[r2SCAN] Nb₃Co₄Ge₄ (niobium cobalt germanide) in Immm, fixed Hf₃Co₄Ge₄ cell: Debye temperature (elastic) = 429.3 K
[LAK] BiSeI in P21/m, +1% biaxial strain in the (100) plane: electron effective mass m* = 0.27 mₑ
[r2SCAN] In2MoO6 in I-42m: isotropic shear modulus μ (Hill approximation) = 49.54 GPa, Hill-averaged Young's modulus = 134.1 GPa, stiffness matrix element C11 = 189.9 GPa, stiffness matrix element C12 = 145.7 GPa, stiffness matrix element C13 = 113.6 GPa
[r2SCAN] Ti₂Si₃C₅ in I-4m2: volumetric mass density = 3.489 g/cm3, ⟨dNN⟩ = 1.932 Å, unit-cell parameter a = 3.157 Å, lattice parameter c = 22.92 Å, ⟨dNN⟩ (Ti site, 4-fold coordination) = 2.021 Å
[MS-B86bl] LaZnHfAs₃ (lanthanum zinc hafnium arsenide) in P2₁/m: density of states within about 0.4 eV of the Fermi energy = 0.135 states/eV per atom
[PBEsol] CaZrN₂ (calcium zirconium nitride) in R-3m: stiffness matrix element C13 = 76.04 GPa, stiffness matrix element C33 = 344.4 GPa, stiffness matrix element C44 = 117.6 GPa, Hill-averaged Poisson ratio = 0.198, longitudinal wave speed cL in a polycrystal = 8.316 km s⁻¹, polycrystalline shear wave velocity = 5.103 km s⁻¹
[r2SCAN] Fe₆CoPt₂Ni intermetallic in P4mm: density of states within about 0.2 eV of the Fermi energy = 0.625 states/eV per atom, spin polarisation near the Fermi level = -59.12 %, largest atomic spin magnetic moment = 3.282 μB
[SOGGA] ordered Cs₀.₅Rb₀.₅MgSb₀.₅P₀.₅ in P-3m1: mean atomic volume = 34.1 Å³ per atom
[SevenNet-l3i5 (machine-learned potential)] BaPbSn₂O₆ (barium lead tin oxide) in Amm2: isotropic shear modulus μ (Hill approximation) = 71.03 GPa, Hill-averaged Young's modulus = 178.6 GPa, Hill-averaged Poisson ratio = 0.257, longitudinal wave speed cL in a polycrystal = 5.298 km s⁻¹, polycrystalline shear wave velocity = 3.028 km s⁻¹, Debye temperature (elastic) = 410.5 K
[optB86b-vdW] Ca₃HgO (calcium mercury oxide) in Pm-3m (remark: doubtful): polycrystalline shear wave velocity = 2.685 km s⁻¹, Debye temperature (elastic) = 315.6 K
[vdW-DF-C09] carbon ditelluride in Cmce: calculated lowest direct bandgap = 0.490 eV
[r2SCAN] SrCu2SiS4 in P-42c: mean atomic volume = 21.2 Å³ per atom
[PBEsol+SOC] ScInGaCrO₆ in R3: largest atomic spin magnetic moment = 2.775 μB, largest absolute orbital contribution to an atom's magnetic moment = 0.036 μB
[r2SCAN] LiAgGe₂ (lithium silver germanide) in P-6m2: minimum optical phonon frequency ω_min at the Γ point (imaginary modes negative) = -30.41 cm⁻¹
[r2SCAN+D3(BJ)] V₃Se₄Te₂ in P3m1, ferromagnetic order: density of states within about 0.4 eV of the Fermi energy = 0.354 states/eV per atom, spin polarisation near the Fermi level = -2.03 %, largest atomic spin magnetic moment = 1.189 μB
[PET-OMAD-S (machine-learned potential)] Ca2AgPd3Al4 in P-4m2 (remark: without LO-TO splitting): highest optical phonon frequency at Γ = 316 cm⁻¹